RuHfSi (Pnma) by HSEsol => near-Fermi-level density of states (DOS, window half-width ≈ 0.4 eV) 0.196 states/eV per atom